Computed values

We ran RPBE on Bi diffusion along the Σ11 (113)[1-10] symmetric tilt grain boundary in fcc Rh (remark: the same calculation in r2SCAN missed its lab check) and found that its migration barrier of the pair of substitutional Bi and a vacancy on Rh sites (along [1-10]) is 1.63 eV and its migration barrier of the pair of substitutional Bi and a vacancy on Rh sites (along [33-2]) is 2.24 eV.